Task: estimate the HISS result for As on Ga's site near the interface of Al2O3 on In0.5Ga0.5As(110) (9.1 Å into the In0.5Ga0.5As from interface 2, the lower (110) face of In0.5Ga0.5As against Al2O3, at a site bonded to 4 As) (remark: one site in one model; shallow levels aren't counted).
Answer: thermodynamically stable charge state for EF at the In₀.₅Ga₀.₅As valence band maximum 2 e and charge state with the lowest formation energy for EF at the CBM of In₀.₅Ga₀.₅As 0.00 e